DFT (r2SCAN) predicts that hexagonal NbMoS2Se2 in P-6m2, No. 187 has a density of states within about 0.4 eV of the Fermi level of 0.475 states/eV per atom.